harmonic transition-state theory on rev-vdW-DF2 gives splitting of Ru(PF2)2(PF3)2* into co-products Ru(PF2)(PF3)2* and PF2* on the (0001) face of ruthenium (remark: this method missed its lab check on barriers) a 200 °C forward rate constant, log10(k/s⁻¹) of 9.5, a 300 °C forward rate constant, log10(k/s⁻¹) of 10.1, a 400 °C forward rate constant, log10(k/s⁻¹) of 10.5 and a log10 of the backward rate constant in site⁻¹ s⁻¹ at 300 °C and unit coverages of 10.6.
harmonic transition-state theory on RPBE//rev-vdW-DF2 gives SiH4* → SiH3* + H* on the Si-terminated (10-11) surface of hexagonal MoSi2 (remark: the saddle is mainly another motion than the bond's breaking; the reactant is unbound in this method, so this means little) a 200 °C forward rate constant, log10(k/s⁻¹) of 7.6, a 300 °C forward rate constant, log10(k/s⁻¹) of 8.3 and a 400 °C forward rate constant, log10(k/s⁻¹) of 8.8.
harmonic transition-state theory on r²SCAN+rVV10//rev-vdW-DF2 predicts that RhCl(CO)* → RhCl* + CO* on Rh(111) precovered with 7.9 O atoms/nm² (1.01 nm² cell) (remark: the same calculation in rev-vdW-DF2 missed its lab check on clean surfaces' barriers; the layer rearranges into a higher form than its reference, and a lower one may exist; the barrier may be too high, as the path starts above the reactants' lowest state; the search may have missed a lower arrangement of the layer; the slab's lower magnetic state isn't used) has a 200 °C forward rate constant, log10(k/s⁻¹) of 1.2, a 300 °C forward rate constant, log10(k/s⁻¹) of 3.2, a 400 °C forward rate constant, log10(k/s⁻¹) of 4.6 and a log10 of the backward rate constant in site⁻¹ s⁻¹ at 300 °C and unit coverages of 6.1.
harmonic transition-state theory on RPBE//rev-vdW-DF2 gives the reaction CHNH2* → CHNH* + H* on Mo(110) a 200 °C forward rate constant, log10(k/s⁻¹) of 6.0, a 300 °C forward rate constant, log10(k/s⁻¹) of 7.3, a 400 °C forward rate constant, log10(k/s⁻¹) of 8.2 and a log10 of the backward rate constant in site⁻¹ s⁻¹ at 300 °C and unit coverages of -2.8.
harmonic transition-state theory on rev-vdW-DF2 predicts that the splitting of branched (star) C4* into C* and CCC* on Al3Ti(110) terminated by Al atoms (star-C4: three bare carbon atoms around a fourth) (remark: this method missed its lab check on barriers) has a 200 °C forward rate constant, log10(k/s⁻¹) of 3.4, a 300 °C forward rate constant, log10(k/s⁻¹) of 5.2, a 400 °C forward rate constant, log10(k/s⁻¹) of 6.5 and a log10 of the backward rate constant in site⁻¹ s⁻¹ at 300 °C and unit coverages of -3.6.
harmonic transition-state theory on rev-vdW-DF2 predicts that the reaction TaH3Cp2* → TaH2Cp2* + H* on Si-terminated TaSi2(10-12) (remark: this method missed its lab check on barriers; it probably has a faster way to split) has a 200 °C forward rate constant, log10(k/s⁻¹) of 10.5, a 300 °C forward rate constant, log10(k/s⁻¹) of 10.9, a 400 °C forward rate constant, log10(k/s⁻¹) of 11.1, a log10 of the backward rate constant in site⁻¹ s⁻¹ at 300 °C and unit coverages of 2.8 and a common logarithm of the reaction probability per molecule striking the surface from the gas at 300 °C of 0.0.
harmonic transition-state theory on rev-vdW-DF2 predicts that the dissociation of adsorbed CH3C into adsorbed CH2C and H on Si/Ti-terminated C54 TiSi2(131) (a < b < c setting) (remark: this method missed its lab check on barriers) has a 200 °C forward rate constant, log10(k/s⁻¹) of 8.0, a 300 °C forward rate constant, log10(k/s⁻¹) of 8.9, a 400 °C forward rate constant, log10(k/s⁻¹) of 9.4 and a log10 of the backward rate constant in site⁻¹ s⁻¹ at 300 °C and unit coverages of 9.5.
harmonic transition-state theory on r²SCAN+rVV10//rev-vdW-DF2 predicts that the reaction SiI2CH3* → SiICH3* + I* on Si-terminated Mo3Si(110) (remark: the same calculation in rev-vdW-DF2 missed its lab check on barriers) has a 200 °C forward rate constant, log10(k/s⁻¹) of 10.9, a 300 °C forward rate constant, log10(k/s⁻¹) of 11.2, a 400 °C forward rate constant, log10(k/s⁻¹) of 11.5 and a log10 of the backward rate constant in site⁻¹ s⁻¹ at 300 °C and unit coverages of 10.7.
harmonic transition-state theory on optB88-vdW//rev-vdW-DF2 predicts that the reaction Ir(EtCp)(cod)* → Ir(cod)* + (EtCp)* on Ir(111) precovered with 5.6 NH per nm² (1.61 nm² cell, cod: 1,5-cyclooctadiene) (remark: the same calculation in rev-vdW-DF2 missed its lab check on clean surfaces' barriers; the layer has a lower arrangement that the search missed; the layer rearranges into a higher form than its reference, and a lower one may exist; the search may have missed a lower arrangement of the layer; the path may rise further; only an estimate, as no saddle converged; may be too fast, as any rise to the separated fragments isn't counted) has a 200 °C forward rate constant, log10(k/s⁻¹) of -8.4, a 300 °C forward rate constant, log10(k/s⁻¹) of -4.8, a 400 °C forward rate constant, log10(k/s⁻¹) of -2.2 and a log10 of the probability of reaction per impinging gas molecule at 300 °C, provided the layer does not block it of -11.7.
harmonic transition-state theory on RPBE//rev-vdW-DF2 gives the transfer of one hydrogen atom from adsorbed Mo(NH2)Cl2 to the Mo/N-terminated β-Mo2N(001) surface to leave adsorbed Mo(NH)Cl2 a 200 °C forward rate constant, log10(k/s⁻¹) of -1.5, a 300 °C forward rate constant, log10(k/s⁻¹) of 1.2, a 400 °C forward rate constant, log10(k/s⁻¹) of 3.1 and a log10 of the backward rate constant in site⁻¹ s⁻¹ at 300 °C and unit coverages of 0.0.
harmonic transition-state theory on r²SCAN+rVV10//rev-vdW-DF2 predicts that the elementary step Ti(NH)I4* + H* → Ti(NH)I3* + HI* on N/Ti-terminated TiN(100) (remark: the same calculation in rev-vdW-DF2 missed its lab check on barriers; the barrier may be too low, as DFT didn't follow the whole path) has a base-10 logarithm of the per-site forward rate constant in s⁻¹ at 200 °C and unit coverages of -2.4, a base-10 logarithm of the per-site forward rate constant in s⁻¹ at 300 °C and unit coverages of 0.3, a base-10 logarithm of the per-site forward rate constant in s⁻¹ at 400 °C and unit coverages of 2.2 and a log10 of the backward rate constant in site⁻¹ s⁻¹ at 300 °C and unit coverages of 3.1.
harmonic transition-state theory on r²SCAN+rVV10//rev-vdW-DF2 predicts that the elementary step CH2OH* → CH2* + OH* on RhAl(110) with mixed Al/Rh termination (remark: the same calculation in rev-vdW-DF2 missed its lab check on barriers) has a 200 °C forward rate constant, log10(k/s⁻¹) of 8.2, a 300 °C forward rate constant, log10(k/s⁻¹) of 9.0, a 400 °C forward rate constant, log10(k/s⁻¹) of 9.7 and a log10 of the backward rate constant in site⁻¹ s⁻¹ at 300 °C and unit coverages of 4.0.